## aqueous oxidation of the Si-Sb bond of SiH2(OH)-SbH2 (a cluster model of antimony-doped silicon) by ClO⁻, 3 further explicit waters, etchant at 1 mol/L, one-step oxidation
ωB97M-V/SMD//B3LYP-D4 results
remark: this method missed its lab check; only the oxidant's O transfer was searched, and its Cl transfer may be much faster
Gibbs energy of activation at 25 °C taken as the largest increase from the reactants or any preceding minimum: 35.6 kJ/mol
log10 of the pseudo-first-order Eyring rate constant per bond in s⁻¹ at 25 °C and 1 mol/L etchant: 6.5
common logarithm of the per-bond second-order rate constant k$_{2}$ in L mol⁻¹ s⁻¹ (Eyring theory, 25 °C, infinite dilution): 6.5

## acid hydrolysis of the Ga–N bond in the GaN cluster model GaF$_{2}$(H$_{2}$O)-NHGa(OH)$_{2}$(H$_{2}$O) by aqueous H$_{3}$O⁺, 3 further explicit waters, etchant at 1 mol/L, hydrolysis
r²SCAN-D4/SMD//B3LYP-D4 results
remark: this method missed its lab check; the metal has fewer neighbors than in many solids, so may react far more easily than its film; the metal may hold too few waters; ωB97M-V's barriers on metals are below measured ones; forms with a further bridge, which can be much lower, were left out
Gibbs energy of activation at 25 °C taken as the largest increase from the reactants or any preceding minimum: 77.4 kJ/mol
log10 of the pseudo-first-order Eyring rate constant per bond in s⁻¹ at 25 °C and 1 mol/L etchant: -0.8

## the aqueous cleavage of the In-O bond of InCl2(H2O)-OIn(OH)2(H2O) (a cluster model of In2O3) by HCl, 3 further explicit waters, etchant at 1 mol/L, its parts already together, a path on which the metal first binds the new group
r²SCAN-D4/SMD//B3LYP-D4 results
remark: this method missed its lab check; the metal has fewer neighbors than in many solids, so may react far more easily than its film; the metal may hold too few waters; ωB97M-V's barriers on metals are below measured ones; forms with a further bridge, which can be much lower, were left out
Gibbs energy of activation at 25 °C taken as the largest increase from the reactants or any preceding minimum: 37.6 kJ/mol
base-10 logarithm of the per-bond Eyring rate in s⁻¹ at 25 °C and a pre-associated etchant concentration of 1 mol L⁻¹: 6.2

## wet-etch step in which H$_{3}$PO$_{4}$ in water breaks the Zr-O bond of the ZrO$_{2}$ cluster model Zr(OH)F$_{2}$-OZr(OH)$_{3}$, 3 further explicit waters, etchant at 1 mol/L, a path on which the metal first binds the new group
ωB97M-V/C-PCM//B3LYP-D4 results
remark: this method missed its lab check; the metal has fewer neighbors than in many solids, so may react far more easily than its film; the metal may hold too few waters; ωB97M-V's barriers on metals are below measured ones; forms with a further bridge, which can be much lower, were left out
Gibbs energy of activation at 25 °C taken as the largest increase from the reactants or any preceding minimum: 57.0 kJ/mol
log10 of the pseudo-first-order Eyring rate constant per bond in s⁻¹ at 25 °C and 1 mol/L etchant: 2.8

## wet-etch step in which HF in water breaks the Ge-Si bond of the SiGe cluster model Ge(OH)F$_{2}$-SiH$_{3}$, 3 further explicit waters, etchant at 1 mol/L, an alternative to the lowest path found, associative path
LC-ωPBE-D3(BJ)/SMD//B3LYP-D4 results
remark: this method missed its lab check; ωB97M-V's barriers for Ge and SiGe are far above those from measured etch rates
Gibbs energy of activation at 25 °C taken as the largest increase from the reactants or any preceding minimum: 198.1 kJ/mol

## aqueous reaction of water with the Ta$_{2}$O$_{5}$ model cluster TaO(OH)$_{2}$-OTaO(OH)$_{2}$ that breaks the Ta–O bond, no further explicit waters, etchant at 1 mol/L, hydrolysis
r²SCAN-D4/SMD//B3LYP-D4 results
remark: this method missed its lab check; the metal has fewer neighbors than in many solids, so may react far more easily than its film; the metal may hold too few waters; ωB97M-V's barriers on metals are below measured ones; forms with a further bridge, which can be much lower, were left out
Gibbs energy of activation at 25 °C taken as the largest increase from the reactants or any preceding minimum: 46.3 kJ/mol
per-bond log10 TST rate (rate in s⁻¹) in water alone at T = 25 °C: 4.7

## Hf–N bond breaking by HF(aq) aided by H$_{3}$O⁺(aq) at an oxidized hafnium nitride surface (cluster model: Hf(OH)$_{3}$-NH$_{2}$), 3 further explicit waters, etchant at 1 mol/L, its parts already together, a path on which the metal first binds the new group
ωB97M-V/SMD//B3LYP-D4 results
remark: this method missed its lab check; the metal has fewer neighbors than in many solids, so may react far more easily than its film; the metal may hold too few waters; ωB97M-V's barriers on metals are below measured ones
Gibbs energy of activation at 25 °C taken as the largest increase from the reactants or any preceding minimum: 40.2 kJ/mol
base-10 logarithm of the per-bond Eyring rate in s⁻¹ at 25 °C and a pre-associated etchant concentration of 1 mol L⁻¹: 5.7

## the aqueous cleavage of the Cd-Se bond of Cd(OH)(H2O)2-SeH (a cluster model of CdSe) by H3PO4, 3 further explicit waters, etchant at 1 mol/L, direct path with no adduct
ωB97M-V/C-PCM//B3LYP-D4 results
remark: this method missed its lab check; the metal has fewer neighbors than in many solids, so may react far more easily than its film; the metal may hold too few waters; ωB97M-V's barriers on metals are below measured ones
Gibbs energy of activation at 25 °C taken as the largest increase from the reactants or any preceding minimum on or off the reaction path: 49.2 kJ/mol
log10 of the pseudo-first-order Eyring rate constant per bond in s⁻¹ at 25 °C and 1 mol/L etchant: 4.2

## the aqueous cleavage of the Ge-H bond of GeH(GeH3)2-H (a cluster model of germanium) by NH2O⁻, 3 further explicit waters, etchant at 1 mol/L, associative path
PBE0-D3(BJ)/SMD//B3LYP-D4 results
remark: this method missed its lab check; ωB97M-V's barriers for Ge and SiGe are far above those from measured etch rates
Gibbs energy of activation at 25 °C taken as the largest increase from the reactants or any preceding minimum: 117.6 kJ/mol
log10 of the pseudo-first-order Eyring rate constant per bond in s⁻¹ at 25 °C and 1 mol/L etchant: -7.8

## oxidation of Si(OH)-H at its Si-H bond, on an edge of an H-capped ten-atom cage cluster of silicon mimicking the (100) face, by H$_{2}$O$_{2}$ with HF in aqueous solution, 3 further explicit waters, etchant at 1 mol/L, its parts already together, multistep oxidation
r²SCAN-D4/SMD//B3LYP-D4 results
remark: this method missed its lab check
Gibbs energy of activation at 25 °C taken as the largest increase from the reactants or any preceding minimum: 63.7 kJ/mol
base-10 logarithm of the per-bond Eyring rate in s⁻¹ at 25 °C and a pre-associated etchant concentration of 1 mol L⁻¹: 1.6

## Ge–Ge oxidation by H$_{2}$O$_{2}$(aq) in the Ge(GeH$_{3}$)$_{2}$(OH)-GeH$_{3}$ cluster model of Ge, 3 further explicit waters, etchant at 1 mol/L, an alternative to the lowest path found, multistep oxidation
ωB97M-V/C-PCM//B3LYP-D4 results
remark: this method missed its lab check; ωB97M-V's barriers for Ge and SiGe are far above those from measured etch rates
Gibbs energy of activation at 25 °C taken as the largest increase from the reactants or any preceding minimum: 156.7 kJ/mol

## aqueous cleavage of the Si-O bond of SiF-O at a corner of the cube Si8O12, whose other corners bear H (a cluster model of SiO2) by H3PO4, 3 further explicit waters, etchant at 1 mol/L, associative path
ωB97M-V/C-PCM//B3LYP-D4 results
remark: this method missed its lab check
Gibbs energy of activation at 25 °C taken as the largest increase from the reactants or any preceding minimum: 79.9 kJ/mol
log10 of the pseudo-first-order Eyring rate constant per bond in s⁻¹ at 25 °C and 1 mol/L etchant: -1.2

## the aqueous cleavage of the In-O bond of InCl2(H2O)-OIn(OH)2(H2O) (a cluster model of In2O3) by HF with H3O⁺, 3 further explicit waters, etchant at 1 mol/L, its parts already together, a path on which the metal first binds the new group
LC-ωPBE-D3(BJ)/SMD//B3LYP-D4 results
remark: this method missed its lab check; the metal has fewer neighbors than in many solids, so may react far more easily than its film; the metal may hold too few waters; ωB97M-V's barriers on metals are below measured ones; forms with a further bridge, which can be much lower, were left out
Gibbs energy of activation at 25 °C taken as the largest increase from the reactants or any preceding minimum: 42.2 kJ/mol
base-10 logarithm of the per-bond Eyring rate in s⁻¹ at 25 °C and a pre-associated etchant concentration of 1 mol L⁻¹: 5.4

## the aqueous oxidation of the Si-Si bond of SiH-Si at a corner of a ten-atom cage cut from silicon and capped with H, as on a (111) face (a cluster model of silicon) by ClO⁻, 3 further explicit waters, etchant at 1 mol/L, multistep oxidation
ωB97M-V/C-PCM//B3LYP-D4 results
remark: this method missed its lab check; only the oxidant's O transfer was searched, and its Cl transfer may be much faster
Gibbs energy of activation at 25 °C taken as the largest increase from the reactants or any preceding minimum: 58.2 kJ/mol
log10 of the pseudo-first-order Eyring rate constant per bond in s⁻¹ at 25 °C and 1 mol/L etchant: 2.6

## combined HF and H$_{3}$O⁺ cleavage of the Si-O bond of Si(OH)$_{3}$-OSi(CH$_{3}$)$_{3}$, a cluster model of a silylated oxide or low-k film, in water, 3 further explicit waters, etchant at 1 mol/L, its parts already together, associative path
PBE0-D3(BJ)/SMD//B3LYP-D4 results
remark: this method missed its lab check
Gibbs energy of activation at 25 °C taken as the largest increase from the reactants or any preceding minimum: 66.5 kJ/mol
base-10 logarithm of the per-bond Eyring rate in s⁻¹ at 25 °C and a pre-associated etchant concentration of 1 mol L⁻¹: 1.2

## oxidation of the Ge–Si bond in the SiGe cluster model GeH$_{2}$(OH)-SiH$_{3}$ by H$_{2}$SO$_{5}$ in aqueous solution, 3 further explicit waters, etchant at 1 mol/L, its parts already together, an alternative to the lowest path found, one-step oxidation
r²SCAN-D4/SMD//B3LYP-D4 results
remark: this method missed its lab check; ωB97M-V's barriers for Ge and SiGe are far above those from measured etch rates
Gibbs energy of activation at 25 °C taken as the largest increase from the reactants or any preceding minimum: 64.9 kJ/mol

## aqueous cleavage of the Ga-O bond of Ga(OH)2(H2O)-OZn(OH)(H2O)2 (a cluster model of an oxide of In, Ga, Zn or Sn, such as IGZO or ITO) by oxalic acid, 3 further explicit waters, etchant at 1 mol/L, a path on which the metal first binds the new group
LC-ωPBE-D3(BJ)/SMD//B3LYP-D4 results
remark: this method missed its lab check; the metal has fewer neighbors than in many solids, so may react far more easily than its film; the metal may hold too few waters; ωB97M-V's barriers on metals are below measured ones; forms with a further bridge, which can be much lower, were left out
Gibbs energy of activation at 25 °C taken as the largest increase from the reactants or any preceding minimum: 55.9 kJ/mol
log10 of the pseudo-first-order Eyring rate constant per bond in s⁻¹ at 25 °C and 1 mol/L etchant: 3.0

## Si–F cleavage reaction of Si(OH)$_{3}$-F with OH⁻ in water, 4 further explicit waters, etchant at 1 mol/L, associative path
LC-ωPBE-D3(BJ)/SMD//B3LYP-D4 results
remark: this method missed its lab check
Gibbs energy of activation at 25 °C taken as the largest increase from the reactants or any preceding minimum: 44.2 kJ/mol
log10 of the pseudo-first-order Eyring rate constant per bond in s⁻¹ at 25 °C and 1 mol/L etchant: 5.1

## Si–N bond cleavage in the silicon nitride cluster model Si(NH$_{2}$)$_{2}$(OH)-NH$_{2}$ by HF with H$_{3}$PO$_{4}$ in aqueous solution, 3 further explicit waters, etchant at 1 mol/L, its parts already together, associative path
PBE0-D3(BJ)/SMD//B3LYP-D4 results
remark: this method missed its lab check; ωB97M-V's Si-N barriers are far below those from measured etch rates
Gibbs energy of activation at 25 °C taken as the largest increase from the reactants or any preceding minimum on or off the reaction path: 43.0 kJ/mol
base-10 logarithm of the per-bond Eyring rate in s⁻¹ at 25 °C and a pre-associated etchant concentration of 1 mol L⁻¹: 5.3

## reaction of the NH$_{2}$O⁻ anion with Ge(SiH$_{3}$)$_{3}$–SiH$_{3}$ (model compound for SiGe) that cleaves the Ge–Si linkage in water, 3 further explicit waters, etchant at 1 mol/L, an alternative to the lowest path found, direct path with no adduct
LC-ωPBE-D3(BJ)/SMD//B3LYP-D4 results
remark: this method missed its lab check; ωB97M-V's barriers for Ge and SiGe are far above those from measured etch rates
Gibbs energy of activation at 25 °C taken as the largest increase from the reactants or any preceding minimum: 157.8 kJ/mol

## Si-Si oxidation by ClO⁻(aq) at Si(OH)F-Si (edge of H-passivated Si10 cage, Si(100) cluster model), 3 further explicit waters, etchant at 1 mol/L, an alternative to the lowest path found, one-step oxidation
r²SCAN-D4/SMD//B3LYP-D4 results
remark: this method missed its lab check; only the oxidant's O transfer was searched, and its Cl transfer may be much faster
Gibbs energy of activation at 25 °C taken as the largest increase from the reactants or any preceding minimum: 29.5 kJ/mol

## oxidation of the Ga–As bond in the GaAs cluster model Ga(OH)$_{2}$(H$_{2}$O)-AsH$_{2}$ by H$_{2}$O$_{2}$ in aqueous solution, 6 further explicit waters, etchant at 1 mol/L, multistep oxidation
LC-ωPBE-D3(BJ)/SMD//B3LYP-D4 results
remark: this method missed its lab check; the metal has fewer neighbors than in many solids, so may react far more easily than its film; the metal may hold too few waters; ωB97M-V's barriers on metals are below measured ones
Gibbs energy of activation at 25 °C taken as the largest increase from the reactants or any preceding minimum: 141.4 kJ/mol
log10 of the pseudo-first-order Eyring rate constant per bond in s⁻¹ at 25 °C and 1 mol/L etchant: -12.0

## rupture of the Ge–N linkage of GeF$_{3}$-NH$_{2}$, a molecular model of the oxidised germanium nitride surface, by the F⁻ anion in aqueous medium, 3 further explicit waters, etchant at 1 mol/L, associative path
ωB97M-V/C-PCM//B3LYP-D4 results
remark: this method missed its lab check
Gibbs energy of activation at 25 °C taken as the largest increase from the reactants or any preceding minimum: 66.6 kJ/mol
log10 of the pseudo-first-order Eyring rate constant per bond in s⁻¹ at 25 °C and 1 mol/L etchant: 1.1

## aqueous reaction of water with the SiO$_{2}$ model cluster SiF$_{3}$-OSiH$_{3}$ that breaks the Si–O bond, 6 further explicit waters, in pure water, an alternative to the lowest path found, associative path
r²SCAN-D4/SMD//B3LYP-D4 results
remark: this method missed its lab check; rough, as a constrained structure stands in for a saddle
Gibbs energy of activation at 25 °C taken as the largest increase from the reactants or any preceding minimum: 28.5 kJ/mol

## aq. HO$_{2}$⁻ oxidation of SiH$_{2}$(GeH$_{3}$)-GeH$_{3}$ (Si-Ge bond, cluster model for SiGe), no further explicit waters, etchant at 1 mol/L, an alternative to the lowest path found, multistep oxidation
ωB97M-V/C-PCM//B3LYP-D4 results
remark: this method missed its lab check; rough, as a constrained structure stands in for a saddle; with so few waters the barrier may be far off; ωB97M-V's barriers for Ge and SiGe are far above those from measured etch rates
Gibbs energy of activation at 25 °C taken as the largest increase from the reactants or any preceding minimum: 45.7 kJ/mol

## the aqueous cleavage of the Si-O bond of Si(CH3)(OH)2-OSiH3 (a cluster model of a low-k organosilicate) by HF, no further explicit waters, etchant at 1 mol/L, associative path
r²SCAN-D4/SMD//B3LYP-D4 results
remark: this method missed its lab check
Gibbs energy of activation at 25 °C taken as the largest increase from the reactants or any preceding minimum: 91.8 kJ/mol
log10 of the pseudo-first-order Eyring rate constant per bond in s⁻¹ at 25 °C and 1 mol/L etchant: -3.3

## O-O-bond-conserving cleavage of the Si-N bond of Si(NH$_{2}$)F$_{2}$-N(SiH$_{3}$)$_{2}$ by anionic HO$_{2}$⁻ in water (cluster model of silicon nitride), 3 further explicit waters, etchant at 1 mol/L, an alternative to the lowest path found, associative path
ωB97M-V/C-PCM//B3LYP-D4 results
remark: this method missed its lab check; rough, as a constrained structure stands in for a saddle; ωB97M-V's Si-N barriers are far below those from measured etch rates
Gibbs energy of activation at 25 °C taken as the largest increase from the reactants or any preceding minimum: 56.9 kJ/mol

## oxidative attack of H$_{2}$O$_{2}$ together with HCl on the Si–Si bond of the silicon model cluster SiH$_{2}$(OH)-SiH$_{3}$ in water, 3 further explicit waters, etchant at 1 mol/L, its parts already together, multistep oxidation
DLPNO-CCSD(T)/CBS//B3LYP-D4 plus ωB97M-V/SMD solvation results
remark: this method missed its lab check
Gibbs energy of activation at 25 °C taken as the largest increase from the reactants or any preceding minimum: 89.7 kJ/mol
base-10 logarithm of the per-bond Eyring rate in s⁻¹ at 25 °C and a pre-associated etchant concentration of 1 mol L⁻¹: -2.9

## aqueous-phase OH⁻ attack cleaving the Ge–N linkage of the GeF$_{3}$-NH$_{2}$ cluster representing an oxidized germanium nitride surface, 3 further explicit waters, etchant at 1 mol/L, an alternative to the lowest path found, associative path
DLPNO-CCSD(T)/CBS//B3LYP-D4 plus ωB97M-V/SMD solvation results
remark: this method missed its lab check
Gibbs energy of activation at 25 °C taken as the largest increase from the reactants or any preceding minimum: 48.2 kJ/mol

## aqueous cleavage of the Si-Si bond of Si(OH)F-Si on an edge of a ten-atom cage cut from silicon and capped with H, as on a (100) face (a cluster model of silicon) by acid hydrolysis with H3O⁺, 3 further explicit waters, etchant at 1 mol/L, associative path
LC-ωPBE-D3(BJ)/SMD//B3LYP-D4 results
remark: this method missed its lab check; probably too high, as the hydronium must stay beside the bond
Gibbs energy of activation at 25 °C taken as the largest increase from the reactants or any preceding minimum: 141.2 kJ/mol
log10 of the pseudo-first-order Eyring rate constant per bond in s⁻¹ at 25 °C and 1 mol/L etchant: -11.9

## Y-O bond-breaking step in the wet etch of Y(OH)$_{2}$(H$_{2}$O)-OSi(OH)$_{3}$ (cluster model of Y silicate) by aqueous HF with H$_{3}$O⁺, 3 further explicit waters, etchant at 1 mol/L, its parts already together, an alternative to the lowest path found, a path on which the metal first binds the new group
LC-ωPBE-D3(BJ)/SMD//B3LYP-D4 results
remark: this method missed its lab check; the metal has fewer neighbors than in many solids, so may react far more easily than its film; the metal may hold too few waters; ωB97M-V's barriers on metals are below measured ones; forms with a further bridge, which can be much lower, were left out
Gibbs energy of activation at 25 °C taken as the largest increase from the reactants or any preceding minimum: 42.5 kJ/mol

## aqueous Si-N bond scission in Si(NH$_{2}$)$_{2}$(OH)-N(SiH$_{3}$)$_{2}$ (a cluster representing silicon nitride) by H$_{3}$PO$_{4}$ in the presence of H$_{3}$O⁺, 3 further explicit waters, etchant at 1 mol/L, its parts already together, an alternative to the lowest path found, associative path
ωB97M-V/SMD//B3LYP-D4 results
remark: this method missed its lab check; ωB97M-V's Si-N barriers are far below those from measured etch rates
Gibbs energy of activation at 25 °C taken as the largest increase from the reactants or any preceding minimum: 38.8 kJ/mol